DFT results

compound  space group  method  remark  result
CrMo₂Pt₆Zn₃ intermetallic  Cmmm  SevenNet-l3i5 (machine-learned potential)  not the ground state  G_VRH 42.15 GPa; Young's modulus E in the Hill approximation 116.3 GPa; Poisson's ratio (Voigt–Reuss–Hill average) 0.380; longitudinal wave velocity of the polycrystalline aggregate 3.826 km s⁻¹; vt (polycrystal) 1.681 km s⁻¹; Debye characteristic temperature from elastic data 229.4 K
V2In  I4/mmm  PET-MAD-S 1.6 (machine-learned potential)  -  G_VRH 64.52 GPa; Young's modulus E in the Hill approximation 168.1 GPa; elastic stiffness constant C11 190.0 GPa; elastic stiffness constant C12 133.3 GPa; elastic stiffness constant C13 110.1 GPa; elastic stiffness constant C33 193.8 GPa
manganese rhodium germanide Mn₂RhGe  P4/mmm  PET-OMat-S (machine-learned potential)  -  G_VRH 59.87 GPa; Young's modulus E in the Hill approximation 153.5 GPa; elastic stiffness constant C11 148.0 GPa; elastic stiffness constant C12 101.7 GPa; elastic stiffness constant C13 85.03 GPa; elastic stiffness constant C33 225.2 GPa
BaAuZn3  I4mm  PET-MAD-S 1.6 (machine-learned potential)  -  G_VRH 17.59 GPa; Young's modulus E in the Hill approximation 47.63 GPa; elastic stiffness constant C11 87.06 GPa; elastic stiffness constant C12 26.18 GPa; elastic stiffness constant C13 48.82 GPa; elastic stiffness constant C33 68.62 GPa
Hg₄Se₃Te  R3m  Stillinger-Weber (force field)  -  G_VRH 16.81 GPa; Young's modulus E in the Hill approximation 45.18 GPa; elastic stiffness constant C11 71.36 GPa; elastic stiffness constant C12 36.75 GPa; elastic stiffness constant C13 34.94 GPa; elastic stiffness constant C33 77.05 GPa
strontium scandium oxide Sr₃Sc₄O₉  R3  rigid-ion Morse (force field)  doubtful  G_VRH 61.72 GPa; Young's modulus E in the Hill approximation 160.1 GPa; elastic stiffness constant C11 228.1 GPa; elastic stiffness constant C12 99.65 GPa; elastic stiffness constant C13 67.26 GPa; elastic stiffness constant C33 260.6 GPa
Pd₄AuCu intermetallic  P4/mmm  EAM (force field)  -  G_VRH 42.14 GPa; Young's modulus E in the Hill approximation 116.9 GPa; elastic stiffness constant C11 242.4 GPa; elastic stiffness constant C12 121.8 GPa; elastic stiffness constant C13 158.8 GPa; elastic stiffness constant C33 194.1 GPa
LaCN₂F  Cmcm  PBEsol  -  G_VRH 40.83 GPa; Young's modulus E in the Hill approximation 108.5 GPa; Poisson's ratio (Voigt–Reuss–Hill average) 0.329; longitudinal wave velocity of the polycrystalline aggregate 5.611 km s⁻¹; vt (polycrystal) 2.832 km s⁻¹